Computed values

boron nitride in #216, C-S pair (C<sub>B</sub>–S<sub>N</sub>), charge +1, spin 1/2, about C3v symmetry, nucleus: B with 4 N at 1.55 to 1.61 Å, 2.6 Å from the atom with the most spin, mean of 6 alike by DFT-HSE06 => ¹¹B nuclear quadrupole coupling eQV_zz/h 0.61 MHz, EFG asymmetry parameter η 0.50, Voronoi spin population of the atom 0.009 electrons, l = 0 projected spin population in the atom's PAW sphere 0.001 electrons, integrated p spin density inside the atomic PAW sphere 0.005 electrons